Task: estimate the PBE+D2 result for Y₂In₃GaN₆ (Pmm2, orthorhombic) (pressure: 4 GPa).
Answer: D(E) averaged from about 0.4 eV below to about 0.4 eV above E_F 0.043 states/eV per atom

Q: What does DFT (PBE) give for TiTaO₄ (Cmc2₁, orthorhombic) (pressure: 5 GPa)?
A: The D(E) averaged from about 0.4 eV below to about 0.4 eV above E_F is 0.379 states/eV per atom, the DOS spin polarization near E_F is 65.88 % and the maximum atom-resolved spin moment is 0.735 μ_B.